Calculated properties

Experiment gives CrSi2 (P6222) at ambient pressure a band gap of 0.3 eV (300 K). GW (G0W0 from PBE) gives C40 chromium disilicide (under an applied pressure of 4.5 GPa) a computed band gap Eg of 0.47 eV.